Calculated properties

orthorhombic NbRh (Pmma, #51), (110)-oriented surface, thickness t = 7.8 Å by DFT (r2SCAN) → work function φ 3.99 eV
orthorhombic TaNbSi (Fmmm, #69), (110)-oriented surface, thickness t = 8.8 Å by HISS+SOC → work function φ 3.96 eV
orthorhombic ScAgTe2O8 (Cmmm, #65), (100)-oriented surface, thickness t = 10.1 Å by DFT (LDA) → work function φ 7.05 eV
monoclinic Sc4FeGa (C2/c, #15), (010)-oriented surface, thickness t = 11.5 Å by DFT (LDA) → work function φ 3.46 eV
rhombohedral ZrTa2WC4 (R3m, #160), (11-20)-oriented surface, thickness t = 7.9 Å by DFT-PBEsol → work function φ 3.96 eV
rhombohedral Au3Sb2 (R-3m, #166), (11-20)-oriented surface, thickness t = 5.9 Å by vdW-DF3-opt1 → work function φ 4.68 eV
hexagonal Y3IrPd2Al3 (P-62m, #189), (10-10)-oriented surface, thickness t = 6.0 Å by hybrid DFT (HSE06) → work function φ 2.86 eV
tetragonal BaAu2InBi (I-4m2, #119), (100)-oriented surface, thickness t = 7.0 Å by DFT-PBEsol → work function φ 3.74 eV
CaRuB (P4/nmm), (100) surface, 9.9 Å film by hybrid DFT (HSE06) → work function φ 3.53 eV
ZnAl3 (P4/mmm), (110) surface, 8.0 Å film by r2SCAN+D3(BJ)-ATM → work function φ 4.51 eV
tetragonal TiNi5Cu2 (I4/mmm, #139), (100)-oriented surface, thickness t = 7.2 Å by hybrid DFT (HSE06) → work function φ 4.44 eV
Au3Ag2Zn2 (C2/m), (001) surface, 6.3 Å film by r2SCAN+D3(BJ)-ATM+SOC → work function φ 4.80 eV
rhombohedral YNi4Ga2Al (R-3m, #166), (11-20)-oriented surface, thickness t = 10.0 Å by HISS → work function φ 4.37 eV
HfGa2-type TiAl2, (001)-oriented surface, thickness t = 18.1 Å by DFT (LDA) → work function φ 4.39 eV
tetragonal Nb3Au (P4/mmm, #123), (110)-oriented surface, thickness t = 11.9 Å by HISS → work function φ 4.44 eV
ScPtAgZn (F-43m), (110) surface, 9.0 Å film by DFT (r2SCAN) → work function φ 4.08 eV